First-principles data

When zinc at the Σ3 (111)[1-10] symmetric tilt grain boundary in fcc rhodium (one solute atom per 0.75 nm²) is calculated with RPBE (remark: only its sign in r2SCAN was checked against measurements), the Rice-Wang change in work of separation per solute atom, solute at its most stable site on either fracture surface (negative if embrittling) is -0.43 eV.
We ran RPBE on interstitial B at the Σ5 (310)[001] symmetric tilt grain boundary in θ-CuAl2 (one solute atom per 0.91 nm²) (remark: not checked against measurements; on the faces it's nearly two separate defects; the fracture surfaces are metastable) and found that its Rice-Wang change in work of separation per solute atom, solute at its most stable site on either fracture surface (negative if embrittling) is -0.35 eV.
When interstitial fluorine (F) at the coincident interface between Ru(0001) and tetragonal MoSi2(110) (one solute atom per 1.24 nm², matched at 7:19 surface cells, rotated by 4.2°, Ru strained by 1.6% and 1.3%) is calculated with RPBE (remark: the same calculation in r2SCAN missed its lab check; an idealized interface, with no sites tried inside the Ru; the conductor would break within itself first), the solute-induced change in the work of separation per solute atom in the Rice-Wang model, solute on the MoSi2 side after fracture (negative = embrittling) is -4.18 eV.
We ran GGA-PBEsol on O_i at the C54-TiSi2(001)/TiN(111) CSL interface (N-terminated TiN) (one solute atom per 1.38 nm², matched at 7:19 surface cells, rotated by 4.2°, TiN strained by -3.1% and -3.6%, with a the shortest axis and c the longest) (remark: the same calculation in r2SCAN missed its lab check; an idealized interface, with no sites tried inside the TiN; may depend strongly on the coverage; the fracture surfaces are metastable; the conductor would break within itself first) and found that its solute-induced change in the work of separation per solute atom in the Rice-Wang model, solute on the TiSi2 side after fracture (negative = embrittling) is -1.78 eV.